First-principles data

crystal  space group  system  method  remark  result
2H-MoS₂ (P63/mmc) doped on the S site to Sb/(Sb + S) = 6.25% (2.3×10²¹ cm⁻³)  -  neutral dopants periodically arranged in the layered bulk, cell fixed to the undoped r2SCAN+rVV10 one, spin-orbit interaction omitted  TASK on r²SCAN+rVV10 geometries  not checked against measurements; the band edge that is followed isn't the host's outermost in this method; its carriers are neither clearly free nor bound  calculated ΔEg on doping (host-like band edges) -0.210 eV
Si(110):H with one H per top Si  -  etch step (*Si)(*SiH)SiI2 + I(g) → (*Si)SiI3 + *SiH• (I• breaking the Si-Si chain bond; once the site has reacted with 1 HI), 1.25 nm² surface cell  r²SCAN+rVV10  not checked against measurements; other bonds change too; without the halogen atom's spin-orbit coupling  ΔE_rxn (separated reactants → product) -1.74 eV
CH3NC(CH3)NCH2 adsorbed on Al/Ru-terminated RuAl(110)  -  -  detailed balance with unit sticking on RPBE//rev-vdW-DF2  the same calculation in rev-vdW-DF2 missed its lab check on binding energies  base-10 logarithm of the desorption rate constant in s⁻¹ at 200 °C 3.1; base-10 logarithm of the desorption rate constant in s⁻¹ at 300 °C 5.9; base-10 logarithm of the desorption rate constant in s⁻¹ at 400 °C 7.8
Mo(acac)3 on Mo(110) with 14.3 preadsorbed Zn atoms per nm²  -  1.75 nm² cell, acac: acetylacetonate  RPBE//rev-vdW-DF2  the same calculation in rev-vdW-DF2 missed its lab check on clean surfaces  adsorbate binding energy (negative = attractive) 0.75 eV
hydroxylated m-ZrO₂(001) slab carrying 7.5 bridging OH groups per square nanometre  -  reaction O-H* + SiH3(NiPr2) → O-SiH3* + HNiPr2 (first ligand exchange), 1.07 nm² supercell  HSE06-D3(BJ)//r²SCAN+rVV10  not checked against measurements  energy of the separated products relative to the separated reactants for the best site identified -0.99 eV
sinoite (Si₂N₂O)  -  chromium at the silicon position, charge 0, spin 1, about C1 symmetry, nucleus: Cr with 1 O at 1.73 Å and 3 N at 1.82 to 1.84 Å, part of the defect and with the most spin  DD-PBE0 on HSE06 geometries  transition-metal guests' couplings missed their lab check; the orbital term is left out, and may be large  isotropic ⁵³Cr hyperfine coupling constant 21.4 MHz; anisotropic hyperfine constant b of ⁵³Cr (A∥ = a + 2b) 6.55 MHz
Hf/Os(0001) (single adatom)  -  -  transition-state theory on r²SCAN+rVV10  this method missed its lab check on barriers  rate constant k_hop(25 °C) per path, easiest direction 29000 s⁻¹; rate constant k_hop(100 °C) per path, easiest direction 1.1e+06 s⁻¹; rate constant k_hop(250 °C) per path, easiest direction 6.8e+07 s⁻¹; rate constant k_hop(400 °C) per path, easiest direction 6.7e+08 s⁻¹
β-Si₃N₄(0001) at surface densities of 6.0 Cl nm⁻² and 6.0 NH nm⁻²  -  etch step (*N)2(*NH)SiCl + HF(g) + HF(g) → (*N)(*NH)SiClF + *NH + HF(g) (HF breaking the Si-N back bond (to *N), with a second HF as the proton's relay), 1.50 nm² surface cell  r²SCAN+rVV10  the saddle covers only a later part of the step  lower bound on the wavenumber of the unstable (imaginary) mode at the TS 471 cm^-1
amorphous Ga-Zn oxide (Ga:Zn = 5:1)  -  Zn atom (neighbours O at 1.94, 1.99, 2.01, 2.04 and 2.41 Å; nearest metal Ga at 2.77 Å; 3.93 Å from the defect) at interstitial H (charge +1; as a hydroxyl; nearest metals Ga at 2.5 Å, Ga at 2.6 Å, Ga at 2.6 Å, Ga at 2.7 Å and Ga at 3.3 Å)  HSE06 ΔSCF on r²SCAN geometries  not checked against measurements; a learned potential made the glass; includes a lasting rearrangement of the glass; without the cell's charged background, about 0.2 eV higher per unit of positive charge  Zn 2p binding energy relative to the average for zinc in the defect-free film -0.48 eV
TiN(001)/P4mm-PbZr₀.₅Ti₀.₅O₃(001)/TiN(001) capacitor under short-circuit boundary conditions  -  16 cation planes thick, ending in (Zr,Ti)O2 below and PbO above, ordered alloy, rock-salt TiN strained to fit the film, abrupt single-domain model, polarized away from the top interface  PBEsol on r²SCAN+rVV10 geometries  not checked against measurements; the electrode is strained by up to 5.5%; sensitive to spin; carriers spilled into the film in r2SCAN+rVV10, so barriers and fields reflect a pinned band edge, not the interface  normal component of the electric field within the film (negative if directed against the polarisation) -1.0 MV/cm
amorphous InGaZnO₄ with a low mass density of 4.75 g cm⁻³  -  Ga atom (neighbours O at 1.89, 1.89 and 1.91 Å; H at 1.56 Å; nearest metal Ga at 2.78 Å; 1.56 Å from the defect) at an O vacancy holding one H (charge 0; as H on metal; the missing O was bonded to 1 Ga and 2 Zn; nearest metals Ga at 1.7 Å, Zn at 2.8 Å, Zn at 2.8 Å, In at 3.0 Å and In at 3.6 Å)  r²SCAN  a learned potential made the glass; this form is never the stable one in HSE06  local s spin magnetization inside the PAW sphere 0.001 electrons; α minus β p-electron population in the atom's PAW sphere 0.002 electrons; d component of the site-projected spin magnetisation (PAW sphere) 0.001 electrons
atomic Cl on the ferromagnetically ordered Ni(111) surface  -  2.1 × 10¹⁴ Cl atoms/cm², lowest-energy position  rev-vdW-DF2  -  vertical position of Cl above the clean surface's outermost atoms 1.78 Å; r(Cl–nearest Ni) 2.27 Å; atoms-in-molecules (AIM) charge of chlorine -0.44 e; change in slab magnetic moment 0.0 μ_B
first transition state in the aqueous oxidation of the Ge-Ge bond of Ge(OH)3-GeH3 (a cluster model of germanium) by H2O2 with NH3  -  3 further explicit waters, etchant at 1 mol/L, its parts already together, multistep oxidation; at this point: Ge-O forms and H transfer  B3LYP-D4/C-PCM  -  internuclear distance of the scissile Ge–Ge bond to the leaving group 2.432 Å; imaginary-mode frequency νi (magnitude) 682 cm^-1; interatomic distance r(Ge-O) for the developing bond 2.764 Å; angle between the forming bond and the leaving-group bond 74 °
the aqueous cleavage of the Si-O bond of SiF3-OSiH3 (a cluster model of SiO2) by H3PO4 with H3O⁺  -  3 further explicit waters, etchant at 1 mol/L, its parts already together, associative path  ωB97M-V/SMD//B3LYP-D4  this method missed its lab check; rough, as its top isn't a saddle  gas-phase electronic term ΔE‡_gas of the Gibbs energy of activation at 25 °C 20.7 kJ/mol; contribution of implicit solvation to the free energy of activation at 25 °C -24.5 kJ/mol; contribution of the zero-point energy change to the free energy of activation at 25 °C 8.4 kJ/mol; thermal enthalpy contribution to ΔG‡ at 25 °C 0.4 kJ/mol; entropic component of the activation free energy (−TΔS, 25 °C) 55.8 kJ/mol
clean Pd(111)  -  ordered monolayer of the amine C4H11N (R-NH2 → RNH2*, R = butyl), coverage 5.09 molecules nm⁻², 1 per surface cell  rev-vdW-DF2  this kind of calculation missed its lab check; r2SCAN+rVV10's magnetism here may be an artefact; such changes were mostly too negative  coating-induced work function change -3.18 eV
SiCl4 adsorbed on Si-terminated IrSi(011) (axes b < a < c) precovered with 10.2 P per nm²  -  1.57 nm² cell  rev-vdW-DF2  this method missed its lab check on clean surfaces  adsorbate binding energy (negative = attractive) -0.35 eV; change in adsorption energy relative to the clean surface (positive = weaker binding) 0.09 eV
A-type La₂O₃  -  pair made of fluorine at the oxygen position and aluminum at the lanthanum position, charge +1, on the O site with 6 La at 2.73 Å, atom: F with 5 La at 2.56 to 2.88 Å and 6 O at 2.95 to 3.21 Å, part of the defect  r²SCAN ΔSCF  such values missed their lab check, which had only other elements  ΔEB(F 1s) relative to F_O (q = +1) -0.35 eV; initial-state contribution to the F 1s core-level shift relative to substitutional F on the O site in charge state +1 -0.39 eV; F 1s XPS shift due to final-state effects (referenced to fluorine substituting for oxygen in the +1 charge state) 0.04 eV
one selenium atom on suspended defect-free monolayer 1H-MoS₂  -  -  HSE06-D3(BJ) on r²SCAN+rVV10 geometries  barely checked against measurements  Eb (most stable site, vs. free atom, positive when bound) 1.61 eV
4H-SiC  P6₃mc  pair made of hydrogen in an interstitial position and vanadium at the silicon position, 4H polytype, charge -2, spin 1, on the quasi-cubic site of Si, about Cs symmetry, nucleus: V with 1 H at 1.70 Å and 4 C at 2.05 to 2.10 Å, part of the defect and with the most spin  r²SCAN on HSE06 geometries  -  net spin within the atom's Voronoi cell 1.758 electrons
amorphous oxide of In and Ga in the atomic ratio 1:2  -  108 O atoms, melt-quench model no. 3, without defects  r²SCAN  not checked against measurements; a learned potential made the glass  σ of the initial-state O 1s CLS over atoms 0.41 eV; lowest initial-state O 1s BE shift relative to the site average -0.81 eV; maximum ΔEB(O 1s) (initial-state, relative to the atoms' mean) 1.06 eV
clean Al(111)  -  ordered monolayer of the thiol C11H24OS (R-SH → RS* + ½ H2, R = 11-hydroxyundecyl), coverage 3.63 molecules nm⁻², 1 per surface cell  rev-vdW-DF2  not checked against measurements  substrate work function before coating 4.27 eV
3-atom Fe cluster supported on α-cristobalite SiO₂(101) with a single-silanol density of 4.9 nm⁻²  -  minimum-energy configuration found, non-reacted with the surface  r²SCAN+rVV10  this method missed its lab check; rests on an intact structure that is metastable against reacting with the surface  energy released per atom when isolated adatoms aggregate into the cluster (positive if exothermic) 1.07 eV; excess energy per atom relative to the bulk metal 3.00 eV; binding energy per atom relative to free atoms (positive = bound) 1.89 eV
bixbyite Y₂O₃  -  pair made of nitrogen at the oxygen position and hafnium at the yttrium position, charge +1, spin 1/2, on the Y site with 6 O at a mean 2.28 Å, about C1 symmetry, nucleus: N with 1 Hf at 2.14 Å and 3 Y at 2.40 to 2.50 Å, part of the defect and with the most spin  HSE06  -  net p-electron spin within the atom's projector augmented-wave sphere 0.519 electrons
AlH(iPr-amd) adsorbed on Al-terminated NiAl(100)  -  iPr-amd: N,N'-diisopropylacetamidinate  rev-vdW-DF2  -  nearest-neighbor distance from adsorbate Al to surface Al 2.50 Å; nearest-neighbour C_ads–Al_surf distance 2.06 Å; nearest-neighbour N_ads–Al_surf distance 2.01 Å; intramolecular Al–C bond length of the adsorbed species 2.50 Å; longest intra-adsorbate C-C bond length 1.53 Å; intramolecular Al–N bond length of the adsorbed species 1.98 Å
Hf1 O2  Pca2₁  strontium at the hafnium position, total spin moment of 1 μB in the -1 charge state and 0 μB in the -2 charge state  DD-r²SCAN  one charge is never the lowest (negative U); from an extrapolated curve; such barriers missed their lab check, and real ones can be far lower  classical barrier for electron capture at charge state -1 (configuration-coordinate diagram) 1.77 eV; electron capture barrier from Marcus theory (initial charge state -1) 2.48 eV; Eb,p (classical, CC diagram, q = -2 before capture) 0.01 eV; nonradiative hole capture barrier in the Marcus approximation, charge state -2 before capture 0.00 eV
K1 O3 Ta1  Pm3̄m  cubic perovskite, uniaxial tension along [111], lateral stresses relaxed  r²SCAN  not checked against measurements; run without spin, though a magnetic state lies lower at the highest stress; in r2SCAN an instability sets in before the peak  engineering strain corresponding to the ideal tensile strength 50 %
short-circuited TiN(111)/AlN(0001)/TiN(111) capacitor with a wurtzite film and Ti-terminated electrodes  -  8 cation planes thick, rock-salt TiN strained to fit the film, abrupt single-domain model, with 1 N added for each outermost cation at its top interface, polarized away from the top interface  r²SCAN+rVV10  not checked against measurements; an electrode reconstructed  out-of-plane zero-field polarization of the structure at the film center, relative to the layered hexagonal phase 131.7 μC cm⁻²; D at the film center 128.8 μC cm⁻²; out-of-plane strain at the film centre with respect to bulk constrained to the same in-plane lattice -0.3 %
SiH2I2 adsorbed on Ru/Si-terminated CsCl-type RuSi(110) precovered with 6.2 CO per nm²  -  surface cell area 0.97 nm²  r²SCAN+rVV10//rev-vdW-DF2  the same calculation in rev-vdW-DF2 missed its lab check on clean surfaces; it may split as it lands  adsorbate binding energy (negative = attractive) -1.26 eV; change in adsorption energy relative to the clean surface (positive = weaker binding) 0.82 eV
clean InP(110)  -  reaction PH2C(CH3)3(g) → PHC(CH3)3* + H* (dissociative adsorption; PHC(CH3)3 goes to the In atom and H to the P atom) at two top atoms that face each other across a trough (bare In and bare P), 1.47 nm² cell  RPBE//r²SCAN+rVV10  not checked against measurements  E_ads before reaction (negative = bound) -0.29 eV; product energy relative to the isolated reactants 0.21 eV
CuAu-I Ga₀.₅Al₀.₅As  -  silicon in an interstitial position, alloy with ordered site occupancies  DD-RSH-CAM  -  closest silicon–gallium distance, charge state -2 2.29 Å
an extra Co atom in amorphous TeO2  -  charge +2, mean over cells  r²SCAN  a learned potential made the glass  Bader atomic charge of Co at the migration starting point 1.35 e; net magnetic moment (spin) before the hop 3 μ_B; distance from Co to its nearest atom at the start of migration 1.90 Å; strain energy of the amorphous host at the initial state of the hop 2.17 eV
zinc-blende ZnS  F-43m  Sn on S's site  HSE06  -  closest tin–zinc distance, charge state 0 2.50 Å; displacement of Sn from the lattice site in charge state 0 0.05 Å; closest tin–zinc distance, charge state -1 2.45 Å; displacement of Sn from the lattice site in charge state -1 0.06 Å; closest tin–zinc distance, charge state -2 2.41 Å; displacement of Sn from the lattice site in charge state -2 0.06 Å